Simulation summary

Ti2WSi6 [C222] by r2SCAN meta-GGA -> interband contribution to ε_2 at 0.5 eV 41, interband contribution to ε_2 at 0.75 eV 26, interband contribution to ε_2 at 1 eV 21, interband contribution to ε_2 at 1.25 eV 18, interband contribution to ε_2 at 1.5 eV 17, interband contribution to ε_2 at 2 eV 14
Ca2Pd5In [I4/mmm] by r2SCAN meta-GGA -> interband contribution to ε_2 at 3 eV 13, interband contribution to ε_2 at 5 eV 5.3
SrNi12B6 [R-3m] by r2SCAN meta-GGA -> interband contribution to ε_2 at 0.5 eV 82, interband contribution to ε_2 at 0.75 eV 52, interband contribution to ε_2 at 1 eV 44, interband contribution to ε_2 at 1.25 eV 26, interband contribution to ε_2 at 1.5 eV 24, interband contribution to ε_2 at 2 eV 17
Ca2LaZn6 [P6/mmm] by r2SCAN meta-GGA -> interband contribution to ε_2 at 0.5 eV 101, interband contribution to ε_2 at 0.75 eV 50, interband contribution to ε_2 at 1 eV 42, interband contribution to ε_2 at 1.25 eV 27, interband contribution to ε_2 at 1.5 eV 17, interband contribution to ε_2 at 2 eV 7.1
Ba2Cu3ZnGe4 [P-4m2] by r2SCAN meta-GGA -> interband contribution to ε_2 at 3 eV 12, interband contribution to ε_2 at 5 eV 7.3
Ca5Ag2Ga [I4/mcm] by r2SCAN meta-GGA -> interband contribution to ε_2 at 3 eV 3.0, interband contribution to ε_2 at 5 eV 3.7
Nb3ZnN [Cmcm] by r2SCAN meta-GGA -> interband contribution to ε_2 at 0.5 eV 60, interband contribution to ε_2 at 0.75 eV 42, interband contribution to ε_2 at 1 eV 36, interband contribution to ε_2 at 1.25 eV 30, interband contribution to ε_2 at 1.5 eV 29, interband contribution to ε_2 at 2 eV 27
Ti4Rh5Zn [P4/mmm] by r2SCAN meta-GGA -> interband contribution to ε_2 at 3 eV 22, interband contribution to ε_2 at 5 eV 12